DFT results

With HISS, we obtain for alpha-KrF2 (at 4 gigapascals) a computed band gap of 6.04 eV.

Calculations on RhTeS2 (C2/m) with N12 yield a lowest optical phonon at the zone centre (negative if imaginary) of 42.65 cm⁻¹.

With r2SCAN, we obtain for IrAl (Pm) (on the lattice of AgAl) (remark: doubtful: the average over energy may be far from the value at the Fermi level itself, and can even change the other way) a density of states within about 0.2 eV of the Fermi level of 0.352 states/eV per atom.

With PET-OMAD-S (machine-learned potential), we obtain for BaPtGa3 (I4mm) a shear modulus (Hill average) of 26.57 GPa, a Young's modulus (Hill average) of 70.36 GPa, an elastic constant C11 of 99.85 GPa, an elastic constant C12 of 31.56 GPa, an elastic constant C13 of 59.34 GPa and an elastic constant C33 of 113.9 GPa.

Calculations on CsHf2N3 (P-3m1) with DSH yield a computed smallest direct gap of 2.933 eV.

Calculations on ScInN2 (I41/amd) with PBEsol yield an elastic Debye temperature of 604.9 K.

Calculations on ZrNbN2 (P4/mmm) with rMS-RPBEl yield a volume of 11.4 Å³/atom.

With r2SCAN, we obtain for K2CaBr4 (C2/m) a static dielectric constant of 6.4.

Calculations on Y2PdCd (P4/mmm) with BEEF-vdW yield a density of states within about 0.2 eV of the Fermi level of 0.661 states/eV per atom, a mean Fermi velocity of 4.445 10⁵ m/s, a Drude plasma energy (mean over directions) of 4.151 eV, a Drude plasma energy (in the basal plane) of 4.294 eV, a Drude plasma energy (along c) of 3.848 eV and a resistivity times mean free path, ρλ (mean over directions) of 14.74 10⁻¹⁶ Ω m².

Calculations on MgAu2O4 (I41/a) with optPBE-vdW yield a formation energy of -1.04 eV/atom.

With HSE06, we obtain for AgSbS (Pmn21) (remark: without LO-TO splitting) a highest zone-center phonon of 334 cm-1.

Calculations on RbSnAs (R3m) with MVS yield an electron effective mass of 0.36 m_e.